Na_Ti substitutional defect in amorphous Ru50Ti50, mean over sites by PBEsol on r2SCAN geometries (remark: the same calculation in r2SCAN missed its lab check; a learned potential made the glass; other atoms move most in some hops; some hops don't start from their lowest state; only 1 site gave a value; sites were chosen for an easy hop of the host's atom) -> vacancy-hop activation energy relative to Ti self-diffusion (migration barrier difference minus binding energy) -0.89 eV
Cu_Ti substitutional defect in amorphous TiSi, mean over sites by PBEsol on r2SCAN geometries (remark: not checked against measurements; a learned potential made the glass; other atoms move most in some hops; some hops differ from the host atom's; sites were chosen for an easy hop of the host's atom) -> vacancy-hop activation energy relative to Ti self-diffusion (migration barrier difference minus binding energy) -0.48 eV